## Ag_W defect 2.2 Å below the W(110) surface
r2SCAN+rVV10 on rescaled rev-vdW-DF2 geometries results
remark: the same calculation in rev-vdW-DF2 missed its lab check on pure metals
substitution energy of Ag for W relative to bulk Ag and bulk W: 2.62 eV
segregation energy E_seg with respect to the same type of site at a depth of 4.4 Å (negative if this site is favoured): -0.01 eV

## Si in place of one N atom 4.8 Å below the N-terminated ε-TaN(10-11) surface
rev-vdW-DF2 results
remark: this method missed its lab check on pure metals
substitution energy (Si taken from solid Si, N returned to gaseous NH3 minus 3/2 H2): 5.76 eV

## C in place of one Mo atom in the top plane of the Mo(110) surface, C relaxes off the site
r2SCAN+rVV10 on rescaled rev-vdW-DF2 geometries results
remark: the same calculation in rev-vdW-DF2 missed its lab check on pure metals
ΔE_sub for C replacing Mo, with μ(C) = E(CH4, gas) − 2 E(H2, gas) and μ(Mo) = E(solid Mo) per atom: 2.48 eV
segregation energy E_seg with respect to the same type of site at a depth of 4.4 Å (negative if this site is favoured): -1.64 eV

## Al-terminated Al3Ti(110) with one Ti atom replaced by Al at a depth of 1.3 Å
rev-vdW-DF2 results
remark: this method missed its lab check on pure metals
substitution energy of Al for Ti relative to bulk Al and bulk Ti: 1.62 eV
segregation energy E_seg with respect to the same type of site at a depth of 4.0 Å (negative if this site is favoured): -0.03 eV

## C substituting for one Si atom in the outermost atomic layer of Si-terminated CoSi2(111)
r2SCAN+rVV10 on rescaled rev-vdW-DF2 geometries results
remark: the same calculation in rev-vdW-DF2 missed its lab check on pure metals; the thin clean slab is slightly more stable with its upper planes slid
ΔE_sub for C replacing Si, with μ(C) = E(CH4, gas) − 2 E(H2, gas) and μ(Si) = E(solid Si) per atom: 3.88 eV

## amorphous Ru50Ti50 with one Ti atom replaced by Mo, averaged over sites
RPBE on r2SCAN geometries results
remark: not checked against measurements; a learned potential made the glass; only 1 site gave a value
substitutional formation energy referenced to bulk Mo and bulk Ti: 1.01 eV

## F substituting for one Pd atom in the first layer of the Pd(111) surface, F moves off-site on relaxation
BEEF-vdW on rescaled rev-vdW-DF2 geometries results
remark: the same calculation in rev-vdW-DF2 missed its lab check on pure metals
substitution energy of F for Pd (F referenced to gas-phase HF minus ½ H2, Pd to solid Pd): 1.05 eV
segregation energy E_seg with respect to the same type of site at a depth of 4.5 Å (negative if this site is favoured): -1.45 eV

## substitutional C at the Si site 4.2 Å below the Ru/Si-terminated CsCl-type RuSi(110) surface, C moves off-site on relaxation
BEEF-vdW on rescaled rev-vdW-DF2 geometries results
remark: the same calculation in rev-vdW-DF2 missed its lab check on pure metals
ΔE_sub for C replacing Si, with μ(C) = E(CH4, gas) − 2 E(H2, gas) and μ(Si) = E(solid Si) per atom: 4.16 eV

## W in place of one Pt atom 4.6 Å below the Pt(111) surface
BEEF-vdW on rescaled rev-vdW-DF2 geometries results
remark: the same calculation in rev-vdW-DF2 missed its lab check on pure metals; run without spin, though it may be magnetic
substitution energy of W for Pt relative to bulk W and bulk Pt: -1.76 eV

## Ge in place of one Al atom 5.5 Å below the Al-terminated γ-TiAl(110) surface, indices of the four-atom cell
rev-vdW-DF2 results
remark: this method missed its lab check on pure metals
substitution energy of Ge for Al relative to bulk Ge and bulk Al: -0.28 eV

## Sb substituting for one Al atom in the outermost atomic layer of Al-terminated Al3Ta(110)
RPBE on rescaled rev-vdW-DF2 geometries results
remark: the same calculation in rev-vdW-DF2 missed its lab check on pure metals
ΔE_sub (Sb from SbH3(g) − 3/2 H2(g), Al to Al(s)): -1.35 eV
segregation energy E_seg with respect to the same type of site at a depth of 5.3 Å (negative if this site is favoured): -1.85 eV

## Al/Ni-terminated NiAl(110) with one Al atom 4.2 Å below the surface replaced by Mg
BEEF-vdW on rescaled rev-vdW-DF2 geometries results
remark: the same calculation in rev-vdW-DF2 missed its lab check on pure metals
substitution energy of Mg for Al relative to bulk Mg and bulk Al: 0.87 eV

## Cl substituting for one Ta atom in the first layer of the Ta(110) surface, Cl moves off-site on relaxation
BEEF-vdW on rescaled rev-vdW-DF2 geometries results
remark: the same calculation in rev-vdW-DF2 missed its lab check on pure metals
substitution energy of Cl for Ta (Cl referenced to gas-phase HCl minus ½ H2, Ta to solid Ta): -1.08 eV
segregation energy E_seg with respect to the same type of site at a depth of 4.6 Å (negative if this site is favoured): -3.73 eV

## F in place of one Si atom 5.1 Å below the Si-terminated C49-TiSi2(021) surface, axes a < c < b
BEEF-vdW on rescaled rev-vdW-DF2 geometries results
remark: the same calculation in rev-vdW-DF2 missed its lab check on pure metals; the real surface would probably be partly covered by its own adatoms
substitution energy of F for Si (F referenced to gas-phase HF minus ½ H2, Si to solid Si): 2.25 eV

## Ni/Si-terminated NiSi(111) with one Ni atom 1.7 Å below the surface replaced by B, B relaxes to an off-site position, axes chosen so that b < a < c
RPBE on rescaled rev-vdW-DF2 geometries results
remark: the same calculation in rev-vdW-DF2 missed its lab check on pure metals
substitution energy ΔE_sub (B source: BH3 gas minus 3/2 H2, Ni sink: bulk ferromagnetic Ni): 0.81 eV
segregation energy E_seg with respect to the same type of site at a depth of 4.0 Å (negative if this site is favoured): -0.89 eV

## Ga substituting for one Cu atom in the first layer of the Cu(110) surface
rev-vdW-DF2 results
remark: this method missed its lab check on pure metals
ΔE_sub (Ga from GaH3(g) − 3/2 H2(g), Cu to Cu(s)): -2.32 eV
segregation energy E_seg with respect to the same type of site at a depth of 3.7 Å (negative if this site is favoured): -0.48 eV

## one I atom filling a single Sc vacancy 2.6 Å beneath the Al/Sc-terminated (111) facet of Al3Sc, I moves off-site on relaxation
RPBE on rescaled rev-vdW-DF2 geometries results
remark: the same calculation in rev-vdW-DF2 missed its lab check on pure metals; metastable, as a structure with a displaced host atom lies lower
substitution energy of I for Sc (I referenced to gas-phase HI minus ½ H2, Sc to solid Sc): 3.73 eV
segregation energy E_seg with respect to the same type of site at a depth of 4.9 Å (negative if this site is favoured): -1.82 eV

## Zn in place of one Cu atom 1.0 Å below the Al-terminated θ-CuAl2(001) surface
RPBE on rescaled rev-vdW-DF2 geometries results
remark: the same calculation in rev-vdW-DF2 missed its lab check on pure metals
substitution energy of Zn for Cu relative to bulk Zn and bulk Cu: 0.50 eV
segregation energy E_seg with respect to the same type of site at a depth of 3.5 Å (negative if this site is favoured): -0.15 eV

## substitutional Hf on one Si site 1.5 Å below the Si-terminated IrSi(011) surface, c > a > b cell setting
BEEF-vdW on rescaled rev-vdW-DF2 geometries results
remark: the same calculation in rev-vdW-DF2 missed its lab check on pure metals; a whole plane shifted sideways, so it may depend on the slab's size
substitution energy of Hf for Si relative to bulk Hf and bulk Si: 0.56 eV

## Mo_Ru defect 0.3 Å below the Ru(10-11) surface
BEEF-vdW on rescaled rev-vdW-DF2 geometries results
remark: the same calculation in rev-vdW-DF2 missed its lab check on pure metals
substitution energy of Mo for Ru relative to bulk Mo and bulk Ru: -0.06 eV
segregation energy E_seg with respect to the same type of site at a depth of 4.4 Å (negative if this site is favoured): 0.22 eV

## one N atom filling a single Ti vacancy 3.1 Å beneath the Si/Ti-terminated (210) facet of TiSi, axes b < c < a, N relaxes off the site
r2SCAN+rVV10 on rescaled rev-vdW-DF2 geometries results
remark: the same calculation in rev-vdW-DF2 missed its lab check on pure metals
ΔE_sub (N from NH3(g) − 3/2 H2(g), Ti to Ti(s)): 3.45 eV
segregation energy E_seg with respect to the same type of site at a depth of 5.1 Å (negative if this site is favoured): -0.74 eV

## In substituting for one Mo atom at a depth of 3.1 Å in Si-terminated tetragonal MoSi2(112)
rev-vdW-DF2 results
remark: this method missed its lab check on pure metals; metastable, as a structure with a displaced host atom lies lower
ΔE_sub (In from InH3(g) − 3/2 H2(g), Mo to Mo(s)): 1.79 eV
segregation energy E_seg with respect to the same type of site at a depth of 5.0 Å (negative if this site is favoured): -0.59 eV

## Si in place of one Rh atom 2.2 Å below the stepped Rh(211) surface
rev-vdW-DF2 results
remark: this method missed its lab check on pure metals
substitution energy of Si for Rh relative to bulk Si and bulk Rh: -1.58 eV
segregation energy E_seg with respect to the same type of site at a depth of 4.5 Å (negative if this site is favoured): -0.47 eV

## Al in place of one Ti atom 2.2 Å below the TiN(100) surface
RPBE on rescaled rev-vdW-DF2 geometries results
remark: the same calculation in rev-vdW-DF2 missed its lab check on pure metals
substitution energy of Al for Ti relative to bulk Al and bulk Ti: 1.67 eV
segregation energy E_seg with respect to the same type of site at a depth of 4.2 Å (negative if this site is favoured): 0.09 eV